DFT results

With PW91, we obtain for zinc-blende SnGe a shear modulus (Hill average) of 28.83 GPa, a Young's modulus (Hill average) of 71.56 GPa, an elastic constant C11 of 73.61 GPa, an elastic constant C12 of 32.34 GPa and an elastic constant C44 of 36.06 GPa.
Calculations on monoclinic Ga7BAs8 (Pm) with GFN1-xTB (tight binding) (remark: without LO-TO splitting) yield a top optical phonon of 491 cm-1.
Calculations on hexagonal Hf3Sb2S3 (P-62m) with GGA-PBE (remark: doubtful: it includes the strain energy of another functional's geometry) yield an energy of formation of -0.96 eV/atom.
Calculations on monoclinic Zr5Nb2N7 (C2/m) with PET-OMAD-S (machine-learned potential) yield a lowest optical phonon at the zone centre (negative if imaginary) of 113.4 cm⁻¹.